Formula  Case  Functional  Remark  Result
SiF<sub>4</sub> on the Si-terminated IrSi(011) surface (axes b < a < c) with a precoverage of 5.1 Cl per nm²  1.57 nm² surface supercell  RPBE//rev-vdW-DF2  the same calculation in rev-vdW-DF2 missed its lab check on clean surfaces  adsorption energy (negative if bound) 0.28 eV; change in adsorption energy from the clean surface (positive if weaker) 0.18 eV
MeSH adsorbed on bare monoclinic HfO2(-111)  not dissociated, surface concentration 0.76E14 cm-2  HSE06-D3//r2SCAN+rVV10  not checked against measurements; at best metastable, as a reacted form is lower in r2SCAN+rVV10  adsorption energy (negative if bound) -1.17 eV
CH3 adsorbed on Mo(110) precovered with 1.1 PhMe per nm²  1.75 nm² cell  optB88-vdW//rev-vdW-DF2  the same calculation in rev-vdW-DF2 missed its lab check on clean surfaces  adsorption energy (negative if bound) -2.55 eV
H2 adsorbed on fluorinated bixbyite In2O3(111), with 3.4 bridging F per nm²  coverage 0.56 per nm², intact  ωB97M-V//r2SCAN+rVV10  not checked against measurements  adsorption energy (negative if bound) -0.16 eV
TaCl5 adsorbed on Si-terminated TaSi2(10-12) precovered with 6.5 CH3 per nm²  1.53 nm² cell  r2SCAN+rVV10//rev-vdW-DF2  the same calculation in rev-vdW-DF2 missed its lab check on clean surfaces; the surface itself rearranges  adsorption energy (negative if bound) -0.75 eV
Ir(acac)(CO)<sub>2</sub> adsorbate on iridium (211) with an O precoverage of 7.7 per nm²  1.82 nm² cell, acac: acetylacetonate  rev-vdW-DF2  this method missed its lab check on clean surfaces; an adsorbed state may be short-lived; it may split as it lands  adsorption energy (negative if bound) -1.34 eV; change in adsorption energy from the clean surface (positive if weaker) 3.02 eV
N<sub>2</sub>H<sub>4</sub> on Cp-precovered Rh(111) (1.3 Cp/nm²)  1.57 nm² surface supercell  optB88-vdW//rev-vdW-DF2  the same calculation in rev-vdW-DF2 missed its lab check on clean surfaces  adsorption energy (negative if bound) -1.26 eV
GaEt3 adsorbed on bare Cu2O(111)  coverage 0.81 per nm², intact  rev-vdW-DF2//r2SCAN+rVV10  not checked against measurements; partly dissociated, with a bond stretched by over 18%; at best metastable, as a reacted form is lower in r2SCAN+rVV10  adsorption energy (negative if bound) -1.61 eV
AlCl₃ adsorbed on Ti-precovered (17.9 nm⁻²) Al-terminated Al₃Ti(110)  1.4 nm² cell  RPBE//rev-vdW-DF2  the same calculation in rev-vdW-DF2 missed its lab check on clean surfaces; the surface itself rearranges; the program warned about an electronic state; an adsorbed state may be short-lived; it may split as it lands  adsorption energy (negative if bound) -2.57 eV; change in adsorption energy from the clean surface (positive if weaker) -1.35 eV
CoCp(CO)2 adsorbed on bare β-Si3N4(0001)  not dissociated, surface concentration 0.67E14 cm-2  r2SCAN+rVV10  not checked against measurements; the surface is metastable, as it has a lower form  adsorption energy (negative if bound) -6.39 eV
WCl<sub>5</sub> adsorbed at a hydroxylated wurtzite ZnO(0001) surface bearing 5.6 OH in bridging sites per nm²  not dissociated, surface concentration 0.92E14 cm-2  rev-vdW-DF2//r2SCAN+rVV10  not checked against measurements; the slab has an unscreened polarization field; at best metastable, as a reacted form is lower in r2SCAN+rVV10; a bond of the surface opens  adsorption energy (negative if bound) -4.16 eV
SiH<sub>2</sub>I<sub>2</sub> adsorbed on the Co/Si-terminated (100) surface of CoSi at an acetylacetonate precoverage of 2.6 nm⁻²  1.56 nm² cell, acac: acetylacetonate  r2SCAN+rVV10//rev-vdW-DF2  the same calculation in rev-vdW-DF2 missed its lab check on clean surfaces; it may split as it lands; the slab's lower magnetic state isn't used  adsorption energy (negative if bound) -1.20 eV
CH3 adsorbed on Al-terminated γ-TiAl(110) precovered with 3.7 CH3CH(CH3)O per nm²  1.37 nm² cell  r2SCAN+rVV10//rev-vdW-DF2  the same calculation in rev-vdW-DF2 missed its lab check on clean surfaces; the search may have missed a lower arrangement of the layer; the slab's lower magnetic state isn't used  adsorption energy (negative if bound) -1.79 eV; change in adsorption energy from the clean surface (positive if weaker) -0.10 eV
Zr(NEtMe)4 adsorbed on fluorinated bixbyite Y2O3(111), with 3.1 bridging F per nm²  not dissociated, surface concentration 0.52E14 cm-2  rev-vdW-DF2//r2SCAN+rVV10  not checked against measurements  adsorption energy (negative if bound) -1.88 eV
Al(CH<sub>3</sub>)I<sub>2</sub> adsorbate on Al/Cu-terminated θ-phase CuAl<sub>2</sub>(101)  -  RPBE//rev-vdW-DF2  the same calculation in rev-vdW-DF2 missed its lab check; some starts fell apart, so it may be short-lived  adsorption energy (negative if bound) -0.73 eV; formation energy (against Al(s), CH4(g), HI(g) and H2(g)) -1.96 eV
SiH<sub>2</sub>Cl<sub>2</sub> on 1 ML H-capped Ge(111) (one H atop each top Ge)  not dissociated, surface concentration 0.80E14 cm-2  r2SCAN+rVV10  not checked against measurements  adsorption energy (negative if bound) -0.23 eV